Compound, Space group, Method, Remark, Result
Pd, -, WC, -, highest phonon frequency at q = 0 for the cell used in the calculation 236.4 cm-1
PbGe2C, R3m, MACE-MPA-0 (machine-learned potential), -, wavenumber of the lowest-lying optical phonon at the Brillouin zone centre (negative if imaginary) 62.60 cm-1
ordered Mg0.6Zn0.4O, No. 139, PBEsol, -, unit cell dimension a 3.000 Å; c-axis lattice parameter 21.16 Å; crystal density 4.947 g/cm^3; nearest-neighbor distance averaged over all atoms 2.110 Å
ordered Hf0.5Zr0.5N, No. 156, AM05, doubtful: it includes the strain energy of another functional's geometry, E_form -1.87 eV/atom